Computed values

formula & space group & case & theory & m$_e$* [m_0] \\
\hline
CGe & R-3m & at a pressure of 3 GPa & GLLB-SC & 0.34 \\